r2SCAN run on Sc2PtPd (Fm-3m) (remark: without LO-TO splitting) finished: highest-frequency Γ mode without LO–TO splitting = 250 cm⁻¹
SevenNet-l3i5 (machine-learned potential) run on lead strontium sulfide PbSr₃S₄ (P4/mmm, #123) (remark: without LO-TO splitting) finished: highest-frequency Γ mode without LO–TO splitting = 226 cm⁻¹
HSE06 run on rhombohedral germanium monotelluride, -1% axial strain in the [11̄00] direction (remark: without LO-TO splitting) finished: highest-frequency Γ mode without LO–TO splitting = 159 cm⁻¹ [measured: unstrained GeTe (rhombohedral, R3m): highest zone-centre phonon = 123 cm⁻¹ (A1 mode, Raman)]
PBEsol run on RbAsCl₃F (P1, #1), (001)-plane biaxial strain: -4.5% (remark: without LO-TO splitting) finished: highest-frequency Γ mode without LO–TO splitting = 597 cm⁻¹